Computed values

## Sc4NiCu3 (P4/mmm), (110) surface, 11.2 Å film
HISS results
remark: doubtful: it includes the strain energy of another functional's geometry
surface energy: 1.37 J/m²

## Al3Pd2RhZr3(10-10) (P-62m), 6.2 Å film
GGA-PBEsol results
surface energy: 2.13 J/m²

## MgLa2HfO6 (R-3), (11-20) surface, 8.6 Å film
GGA-PBEsol results
remark: doubtful: the reference from which the result counts may be unsound
surface energy: 1.13 J/m²

## Ruddlesden-Popper Cd2Rb3Cl7(001), 13.1 Å film
HSE results
surface energy: 0.09 J/m²

## Ti2ZrHfAs2(100) (I4mm), 5.6 Å film
HISS results
remark: doubtful: it includes the strain energy of another functional's geometry
surface energy: 2.16 J/m²

## SnPt3Sc2(10-10) (P-3m1), 8.0 Å film
GGA-PBEsol results
surface energy: 1.33 J/m²

## MgRhSi2 (Cmcm), (010) surface, 13.4 Å film
r²SCAN results
surface energy: 1.23 J/m²

## SnZnBa2(010) (P2_1/m), 9.6 Å film
r²SCAN results
surface energy: 0.56 J/m²